| crystal | system | method | result |
|---|---|---|---|
| alpha-cristobalite SiO<sub>2</sub> (101) surface, single silanol coverage 4.9 /nm² | reaction Zr-O-H* + Hf(NMe2)4 → Zr-O-Hf(NMe2)3* + HNMe2 (next cycle's ligand exchange; following O-H* + ZrCl4 → O-ZrCl3* + HCl and then O-ZrCl3* + H2O → O-ZrCl2(OH)* + HCl and then O-ZrCl2(OH)* + H2O → O-ZrCl(OH)2* + HCl and then O-ZrCl(OH)2* + H2O → O-Zr(OH)3* + HCl; the grafted Zr is bonded to one O and one OH of the surface), 1.63 nm² cell | r2SCAN+rVV10 | zero-point correction to the activation barrier (from the adsorbed state) -0.04 eV; zero-point correction to the transition-state energy (relative to the separated reactants) 0.02 eV; zero-point correction to the adsorption energy before reaction 0.06 eV; zero-point correction to the reaction energy (from the separated reactants to the separated products) 0.09 eV |
| otherwise H-passivated Si(110) surface | reaction CH3* + H* → CH4(g) (recombinative desorption) at two top atoms that surface each other across a trough (Ge-CH3 and Ge-H), 1.25 nm² cell | r2SCAN+rVV10 | zero-point correction to the activation barrier (from the start of the path) -0.11 eV |
| H-terminated Si(111) (one H per surface Si atom) | etch step (*Si)GeCl3 + HCl(g) → *SiH + GeCl4(g) (HCl breaking the last Ge-Si back bond), 1.15 nm² cell | r2SCAN+rVV10 | zero-point correction to the activation barrier (from the adsorbed state) -0.09 eV; zero-point correction to the transition-state energy (relative to the separated reactants) -0.06 eV; zero-point correction to the adsorption energy before reaction 0.03 eV; zero-point correction to the reaction energy (from the separated reactants to the separated products) 0.04 eV |